[r2SCAN] D03 FeCo3: average energy of a set of vacancies = 1.56 eV
[r2SCANh] Ti7RuO16 [Immm]: maximum local magnetic moment = 1.15 μ_B, J_s = 0.00 T, magnetic energy difference ΔE = E_other − E_FM (lowest-energy other order) = -4 meV per magnetic atom